DFT results

DFT (r2SCAN) predicts that Y3Lu2AlO9 (space group P31m) (remark: doubtful: the cell and its end members may not have kept one structure) has an energy of mixing from YLuO3 and YAlO3 in the P3m1 structure of -74.93 meV/atom.